When a surface Mo atom (bonded to 10 Mo, and to F of the adsorbate; level with the adsorbate-free surface's top heavy atom; one of 4 alike) beside reacted F2 (split into 2 × F (on Mo)) on adsorbate-free Mo (110) facet (coverage 0.89 per nm²) is calculated with r2SCAN on r2SCAN+rVV10 geometries (remark: other products may be lower), the ground-state partial charge on Mo from Bader analysis is 0.20 e, the Mo Bader charge (core-hole state, incl. hole charge) is -0.22 e and the CLS_max − CLS_min for Mo 3d5/2 over like atoms (initial state) is 0.09 eV.